Calculated properties

We ran TM on tetragonal Al2GaP2Sb [I-4m2, no. 119] and found that its V/N is 23 A^3/atom. When rhombohedral Si5Ge3Sn2 [R3m, no. 160] is calculated with HSE06, the formation enthalpy is 0.1 eV per atom. We ran HSEsol on orthorhombic Zn2Sc [Imma, no. 74] (keeping the TmZn2 lattice) and found that its D(E) averaged from about 0.4 eV below to about 0.4 eV above E_F is 0.490 states/eV per atom. We ran HSE06 on monoclinic Ga2AlNa3O6 [C2/m, no. 12] and found that its calculated band gap is 5.5 eV. We ran r2SCAN on orthorhombic InGeGaTe3 [Fmm2, no. 42] and found that its D(E) averaged from about 0.4 eV below to about 0.4 eV above E_F is 0.332 states/eV per atom. When rhombohedral AlGa4AsSb4 [R3m, no. 160] is calculated with rev-vdW-DF2, the D(E) averaged from about 0.2 eV below to about 0.2 eV above E_F is 0.035 states/eV per atom. We ran EAM (force field) on tetragonal MoW2Ta2 [I4mm, no. 107] and found that its arithmetic mean of the Voigt and Reuss shear moduli is 106.8 GPa, its Hill-averaged Young's modulus is 279.7 GPa, its C11 is 364.3 GPa, its C12 is 182.5 GPa, its C13 is 182.0 GPa and its C33 is 371.9 GPa. When tetragonal SnRhSr [P4/nmm, no. 129] (ε_[110] = +2%, uniaxial) is calculated with PBEsol, the D(E) averaged from about 0.2 eV below to about 0.2 eV above E_F is 0.823 states/eV per atom, the energy relative to the unstrained structure is 2.538 meV per atom and the σ (uniaxial, tension positive) is 1.200 GPa. When SnC2N2Te2 [P-1] is calculated with r2SCAN+rVV10, the ρ_calc is 4.195 g/cc, the average nearest-neighbor distance is 1.559 angstrom, the a-axis length is 5.176 angstrom, the cell parameter along the b axis is 6.044 angstrom, the lattice constant c is 11.02 angstrom and the avg. 1NN shell distance (Te site) is 2.014 angstrom. We ran HSE06 on tetragonal PtCaCN [P4/nmm, no. 129] (keeping the CaNiCN lattice) and found that its calculated band gap is 0.0 eV. We ran PBEsol on orthorhombic GaNi2Nb [Immm, no. 71] and found that its D(E) averaged from about 0.4 eV below to about 0.4 eV above E_F is 0.672 states/eV per atom. We ran r2SCAN on orthorhombic Sr4SiGeO8 [F222, no. 22] and found that its highest Γ-point phonon frequency of the simulation cell is 883.6 1/cm and its ΔE_mix vs. Fddd Sr2GeO4 and Fddd Sr2SiO4 is 3.438 meV per atom. When monoclinic BiYNa2Se4 [P2/m, no. 10] is calculated with PBEsol (remark: without LO-TO splitting), the ω_max(Γ) is 199 1/cm. When tetragonal MgBaNF [P4/nmm, no. 129] is calculated with PBEsol (remark: without LO-TO splitting), the ω_max(Γ) is 479 1/cm. When AuAg [R-3m] is calculated with r2SCAN, the incompressibility is 129 GPa. We ran r2SCAN on tetragonal Co2AgTa [P4/mmm, no. 123] (remark: doubtful: two programs disagree under PBEsol) and found that its polarization-averaged intraband plasma energy is 2.196 eV and its ω_p (basal plane) is 2.157 eV. When RuWCN [I41md] (on the lattice of TiWCN) is calculated with PBEsol, the D(E) averaged from about 0.2 eV below to about 0.2 eV above E_F is 0.878 states/eV per atom. When orthorhombic AlBNP [Pmc21, no. 26] ((100) in-plane biaxial strain of +3%) is calculated with evGW0@r2SCAN (remark: doubtful: the pseudopotential, basis or grid may have caused an error), the calculated band gap is 1.6 eV. When monoclinic NbTlO4 [P2/c, no. 13] is calculated with r2SCAN, the lowest optical phonon frequency at Γ (imaginary shown as negative) is 84.13 1/cm, the average high-frequency dielectric constant is 5.851 and the long-wavelength index of refraction (isotropic average) is 2.419. When trigonal MgRbSbI6 [P312, no. 149] is calculated with PET-OMat-S (machine-learned potential), the formation enthalpy is -1.0 eV per atom. We ran HSE06 on LiPd2Cu9 [P-3m1] and found that its formation enthalpy is -0.1 eV per atom. We ran N12 on cubic SnOsNbLi [F-43m, no. 216] and found that its effective mass of electrons is 0.39 m_0. We ran PBEsol on trigonal SrBa2Sb2 [P-3m1, no. 164] and found that its formation enthalpy is -1.0 eV per atom. When Mg3Zn3S2Te3Se [Cm] is calculated with PBEsol, the formation enthalpy is -0.8 eV per atom.